DFT results

Br2Cl4KMgSb [No. 5] was studied in PBEsol, where its bulk modulus equals 15 GPa.
A neutral vacant yttrium site in Al4NiY [No. 11] (24-atom cell, μ_i = μ_i(pure element)) was studied in PET-OMat-S (machine-learned potential), where its defect formation energy equals 3.28 eV.
Cu2Pt3 [No. 164] was studied in MEAM (force field), where its shear modulus (Hill average) equals 57.66 GPa, its Young's modulus (Hill average) equals 158.5 GPa, its elastic constant C11 equals 344.3 GPa, its elastic constant C12 equals 193.8 GPa, its elastic constant C13 equals 159.3 GPa and its elastic constant C33 equals 233.1 GPa.
Within r2SCAN, platinum replacing copper in CuO3Si [No. 51] (1 out of 6) (remark: not the ground state; doubtful: it includes the strain energy of another functional's geometry) is found to have a substitution energy of 1.57 eV.
The (110) surface of HfPd2Ag [P4/mmm] (4.8 Å film) was studied in LDA, where its work function equals 4.44 eV.
Co2PdNi [P-6m2] was studied in HSE06 (remark: doubtful: it includes the strain energy of another functional's geometry), where its energy of formation equals -0.06 eV/atom.
Within r2SCAN, the (0001) facet of Rh3Ta [No. 194] (19.9 Å thick film) is found to have a surface energy of 2.60 J/m2.
Within HSE06, the (110) facet of CuMgP [No. 216] (8.2 Å thick film) is found to have an ionization energy of 4.03 eV.
Aluminum replacing indium (site 1 of 2) in a sheet of In2Te3 (1 out of 14) was studied in PBEsol, where its calculated widest gap near the Fermi level equals 0.736 eV and its calculated gap between filled and empty levels equals 0.736 eV.
The (10-10) facet of CCoZr [No. 189] (5.1 Å thick film) was studied in PBEsol, where its density of states within about 0.2 eV of the Fermi level equals 0.793 states/eV per atom and its largest spin moment on one atom equals 0.336 μB.
Bi2O9Si3 [No. 176] was studied in r2SCAN+D3(BJ)-ATM, where its energy of formation equals -2.47 eV/atom.
Ba2CaS3 [No. 71] was studied in PET-MAD-S 1.6 (machine-learned potential), where its lowest optical phonon at the zone centre (negative if imaginary) equals 81.57 cm⁻¹.
The (001) surface of HfTi5In6 [Immm] (12.6 Å film) was studied in PBEsol, where its work function equals 4.15 eV.
Within LDA, a neutral Fe-on-Tl antisite in Tl2Fe3S4 [C2/m] (36-atom cell, from the pure elements) (remark: doubtful: it includes the strain energy of another functional's geometry) is found to have a defect formation energy of 8.77 eV.
Within LDA, arsenic replacing selenium in CdCu2S2Se2Sn [No. 5] (1 out of 8) (remark: doubtful: it includes the strain energy of another functional's geometry) is found to have a substitution energy of 1.00 eV.
Within HSE06, a neutral Al vacancy (site 7 of 7) in Al7P6As [R3m] (56-atom cell, from the pure elements) (remark: doubtful: it includes the strain energy of another functional's geometry) is found to have a defect formation energy of 5.66 eV.
Calcium replacing palladium in CsCl-type InPd (1 out of 16) was studied in r2SCAN, where its lattice constant a equals 3.301 Å, its mean distance from the doped site to its 8 nearest neighbours equals 3.016 Å and its change in volume per atom equals 3.066 %.
The (110) surface of ZrVAg [P4/nmm] (8.6 Å film) was studied in r2SCAN, where its mean distance to the nearest neighbour equals 2.670 Å, its distance between the film's outermost nuclei equals 6.757 Å and its shortest distance between two atoms equals 2.369 Å.
A neutral vacant aluminum site (site 2 of 2) in Al3HfZr12 [No. 123] (32 atoms per supercell) was studied in r2SCAN+D3(BJ)-ATM, where its density of states within about 0.4 eV of the Fermi level equals 1.029 states/eV per atom.
Within LDA, BiCu2O4 [No. 88] is found to have a net moment of 0.00 μB/atom.
A thin film exposing the (100) face of AuBi2Sr (film thickness ~7 Å, plane indexed on the ordered lattice, Eu replacing the outermost Sr atoms) was studied in PBEsol, where its work function equals 3.79 eV.
SrMn2F6 [P-31m] was studied in HSE06, where its energy of formation equals -3.28 eV/atom.
A thin film exposing the (110) face of PdPtTe4 (film thickness ~12 Å, plane indexed on the ordered lattice, Se replacing the outermost Te atoms) was studied in HSE06, where its calculated band gap equals 0.00 eV.
The (110) facet of Co2NiRb2S4 [No. 69] (9.8 Å thick film) was studied in HSE12s, where its largest spin moment on one atom equals 2.183 μB.